Computed values

crystal  symmetry  system  functional  remark  surface energy [J/m2]  measured
RuCo3Al4  P4/mmm  (110) surface, 6.1 Å film  SevenNet-0 (machine-learned potential)  -  2.24  -
tetragonal ordered AlP₀.₂As₀.₈  I-4, tetragonal  (100) face, 4.5 Å thick  SevenNet-0 (machine-learned potential)  -  0.72  -
blue gold (In₂Au)  -  (111) face, 15.1 Å thick  DFT (r2SCAN)  doubtful: it includes the strain energy of another functional's geometry  0.63  -
rhombohedral AgLiCl₂  R-3m, rhombohedral  (11-20) face, 5.6 Å thick  DFT (PBEsol)  -  0.33  -
Heusler Pd₂LiGe  Fm-3m, cubic  (110) face, 10.6 Å thick  PET-MAD-S 1.6 (machine-learned potential)  -  0.88  -
β-iron monoboride  -  (001) face, 6.0 Å thick  DFT (PBEsol)  doubtful: it includes the strain energy of another functional's geometry  3.60  -
rhombohedral Cd₄MgSe₃Te₂  R3m, rhombohedral  (11-20) face, 8.8 Å thick  MACE-MPA-0+D3(BJ) (machine-learned potential)  -  0.38  -
rhombohedral Al₂CS  R3m, rhombohedral  (11-20) face, 5.2 Å thick  MACE-MPA-0 (machine-learned potential)  -  1.20  -
monoclinic Cd₂P₃I  C2/c, monoclinic  (001) face, 3.7 Å thick  PET-OMAD-S+D3(BJ) (machine-learned potential)  doubtful  0.65  -
hexagonal AlInO₃  P6₃/mmc, hexagonal  (10-10) face, 8.5 Å thick  r2SCAN+rVV10  -  1.34  -
PdNiGeSi  P21  (001) surface, 5.6 Å film  DFT (r2SCAN)  -  0.91  -
orthorhombic ordered Si₁.₅Ge₀.₅C  Imm2, orthorhombic  (100) face, 9.6 Å thick  MACE-MPA-0 (machine-learned potential)  -  1.29  -
Ruddlesden–Popper TiLaLiO₄  -  (100) face, 5.6 Å thick  PBEsol+U  doubtful: it includes the strain energy of another functional's geometry  1.17  -
bct indium  -  (001) face, 6.5 Å thick  DFT (PBEsol)  -  0.52  In (I4/mmm): mean surface energy 0.63 J/m² (generally measured just below the melting point)
α-cristobalite silica  -  (100) face, 5.0 Å thick  DFT-LDA  doubtful: it includes the strain energy of another functional's geometry  0.80  SiO2 (amorphous): mean surface energy 0.26 J/m² (siloxane (Si-O-Si) surface)
monoclinic ZnMg₂O₃  C2/m, monoclinic  (001) face, 5.7 Å thick  vdW-DF-C09  doubtful: it includes the strain energy of another functional's geometry  1.86  -
vacancy-ordered double perovskite cesium tin(IV) iodide  -  (111) face, 13.9 Å thick  DFT-LDA  -  0.12  -
monoclinic Sn₂Ge₃Se₂Te₃  Cm, monoclinic  (010) face, 4.2 Å thick  SevenNet-0 (machine-learned potential)  -  0.14  -
beta-TaNO  -  (001) face, 5.1 Å thick  DFT-LDA  -  1.99  -
B2 CoFe  Pm-3m  (110) surface, 7.9 Å film  DFT-LDA  doubtful: it includes the strain energy of another functional's geometry  3.07  -
monoclinic NiRuSi₂  P2₁, monoclinic  (001) face, 9.1 Å thick  DFT (PBE)  doubtful: it includes the strain energy of another functional's geometry  1.80  -
trigonal ordered CdS₀.₇₅Se₀.₂₅  P3m1, trigonal  (11-20) face, 10.6 Å thick  DFT (PBE)  -  0.29  -
rhombohedral ordered KCl₀.₈Br₀.₂  R-3m, rhombohedral  (11-20) face, 9.1 Å thick  PET-OMat-S+D3(BJ) (machine-learned potential)  -  0.35  -
Pb5S4Te  C2/m  (110) surface, 8.2 Å film  r2SCAN+rVV10  doubtful: it includes the strain energy of another functional's geometry  0.49  -
Nb2AsP  Imm2  (010) surface, 6.8 Å film  PET-OMat-S (machine-learned potential)  -  2.31  -
B1 indium nitride  -  (110) face, 9.8 Å thick  optB86b-vdW  doubtful: it includes the strain energy of another functional's geometry  1.74  -
CsCl-type RbBr  Pm-3m  (110) surface, 8.6 Å film  PET-OMAD-S (machine-learned potential)  -  0.16  -
hexagonal close-packed palladium  -  (10-10) face, 9.4 Å thick  DFT (r2SCAN)  -  1.49  Pd (fcc, Fm-3m): mean surface energy 2.1 J/m²
wurtzite ZnSe  P63mc  (11-20) surface, 6.1 Å film  r2SCAN+D4  doubtful: it includes the strain energy of another functional's geometry  0.50  ZnSe (F-43m): surface energy 0.6 J/m² ((110) face, fracture energy, fracture experiments)
hexagonal SnCdCu₂  P-6m2, hexagonal  (11-20) face, 8.4 Å thick  MACE-MPA-0 (machine-learned potential)  -  0.68  -
tetragonal La₂Sb  I4/mmm, tetragonal  (100) face, 4.7 Å thick  DFT (r2SCAN)  doubtful: it includes the strain energy of another functional's geometry  0.85  -
bcc Fe  Im-3m  (001) surface, 8.5 Å film  DFT (PBE)  -  2.53  Fe (Im-3m): mean surface energy 2.1 J/m² (generally measured just below the melting point)